Computed values

| Formula | Theory | Work of separation [J/m²] | Shortest distance across [Å] | Interface dipole [eV] |
|---|---|---|---|---|
| InGaSb2 (100) [zincblende (110)] grown on InF3 (01-12) | r2SCAN+rVV10 | 0.843 | 1.91 | -0.917 |
| NaBr (110) grown on InTaO4 (110) | r2SCAN+rVV10 | 0.606 | 2.21 | -0.444 |